Computed values

When H interstitial close to the Ge(001)/HfO$_{2}$ interface (5.3 Å into the Ge from interface 2, the lower (001) face of Ge against HfO2, bonded to 2 Ge at charge +1, bonded to 1 Ge at charge -1, Fermi level at the VBM of Ge, against H2 molecules) is calculated with HSE06 (remark: one site in one model; its depth differs with its charge; not checked against measurements), the formation energy (charge +1) is 1.05 eV.
We ran r²SCAN+rVV10//rev-vdW-DF2 on HCHO adsorbed on Rh(111) precovered with 1.3 hfac per nm² (1.57 nm² cell, hfac: hexafluoroacetylacetonate) (remark: the same calculation in rev-vdW-DF2 missed its lab check on clean surfaces; the slab's lower magnetic state isn't used) and found that its adsorption energy (negative if bound) is -1.46 eV.
We ran HSE06 + one-dimensional multiphonon theory on a N atom occupying an O lattice site in rhombohedral LAO (R-3c, rhombohedral) (net spin 2 μB at charge +1 and 1 μB at charge 0) (remark: one charge is never the lowest (negative U); the spin is unsure; the carrier changes its orbital on the way; such values missed their lab check badly, and real capture can be far faster) and found that its direct multiphonon capture cross-section at 300 K (hole capture at charge 0) is 1.3e-16 cm², its direct multiphonon capture cross-section at 150 K (hole capture at charge 0) is 1.2e-16 cm², its direct multiphonon capture cross-section at 450 K (hole capture at charge 0) is 1.4e-16 cm², its direct multiphonon capture coefficient at 300 K (hole capture at charge 0) is 9.6e-10 cm³/s and its activation energy of the capture cross-section near 300 K (hole capture at charge 0) is 0.01 eV.
When the band of the symmetric C-H stretch of CH3 bonded to O (one mode per cell) at the reacting site after the step O-H* + SiMe3(OMe) → O-SiMe2(OMe)* + CH4 on hydroxylated α-cristobalite SiO$_{2}$(101) (single silanols, 4.9 OH/nm²) (1.6 nm² cell) is calculated with PBEsol (remark: not checked against measurements; the product may have lower forms; rough, from few k-points), the infrared intensity (per cell, summed over both in-plane directions) is 9.6 km/mol.
We ran ωB97X-V on the transition state of the gas-phase reaction WCl5 + cyclo[OSiH2OSiH2OSiH2OSiH2] → W(OSiH2OSiH2OSiH2OSiH2Cl)Cl4 (doublet path; second reactant: a molecular model of a siloxane ring of four Si; surface modeled: silica) and found that its magnitude of the imaginary frequency is 171 cm-1, its total Hirshfeld charge on the first reactant's atoms is 0.03 e and its net spin population on the first reactant's atoms is 0.99.
When a C atom (bonded to H, O and 2 C; one of 4 alike) of intact adsorbed Ti(OiPr)4 on bare Mo(110) (coverage 0.65 per nm²) is calculated with r²SCAN on r²SCAN+rVV10 geometries, the Bader charge of C (ground state) is 0.55 e, the Bader charge of C (with the core hole, counting its charge) is -0.58 e, the adsorbate's gain of Bader electrons with the core hole (which overstates the charge transfer) is 0.58 and the range of the initial-state C 1s shifts over the like atoms (highest less lowest) is 0.22 eV.
When a Zn atom (bonded to 4 O; 2.49 Å from the defect) at interstitial H (charge +1; as a hydroxyl; nearest metals Ga at 2.4 Å, Zn at 2.5 Å, In at 2.6 Å, In at 3.1 Å and Zn at 3.1 Å) in amorphous InGaZnO$_{4}$ quenched at 3 K/ps is calculated with LAK on r²SCAN geometries (remark: such values missed their lab check; a learned potential made the glass), the quadrupole coupling C_Q of ⁶⁷Zn is -32.8 MHz.
We ran HISS on O vacancy with 2 added F atoms near the monoclinic HfO$_{2}$(001)/amorphous SiO$_{2}$ interface (2.0 Å into the amorphous SiO2 from interface 1) (remark: one site in one model; a nearby site is lower; a lower state of another sort isn't counted; not checked against measurements) and found that its binding energy (positive if bound) relative to 2 free F atoms (charge 0 before and after) is 12.28 eV and its binding energy (positive if bound) relative to 2 free F atoms (Fermi level at the CBM of monoclinic HfO2) is 12.28 eV.
We ran r²SCAN+rVV10 on rescaled rev-vdW-DF2 geometries on Ge in place of one Si atom in the top plane of the Si/Ti-terminated Ti5Si3(0001) surface (remark: the same calculation in rev-vdW-DF2 missed its lab check on pure metals; the slab may have a lower magnetic state) and found that its substitution energy (Ge taken from solid Ge, Si returned to solid Si) is -0.23 eV.
We ran optB86b-vdW on r²SCAN geometries on the Cr interstitial in tantalum (Ta) (P4$_{2}$/mnm, tetragonal) (remark: not checked against measurements) and found that its solution energy (against bulk Cr) is 2.34 eV.
When the band of the rock of NH2 bonded to Si (mixed with the motion of the slab's own bonds; the higher in wavenumber of 2 such; one mode per cell) at the reacting site before the step N-H* + HfCl4 → N-HfCl3* + HCl on amorphous Si3N4 with 4.3 NH2 and 4.3 NH per nm² (1.2 nm² cell) is calculated with PBEsol (remark: not checked against measurements; one small patch, and a learned potential made the glass), the infrared intensity (per cell, field normal to the surface) is 18 km/mol.
We ran r²SCAN + a Boltzmann size-effect model on WPt2 (Immm) ((101) top surface, current along [010], single crystal with fully diffuse surfaces) (remark: not checked against measurements; its bulk resistivity comes from a calculation that missed its lab check) and found that its thin-film resistivity at 295 K (5 nm thick) is 36.7 μΩ cm, its thin-film resistivity at 295 K (10 nm thick) is 28.5 μΩ cm and its thin-film resistivity at 295 K (20 nm thick) is 24.4 μΩ cm.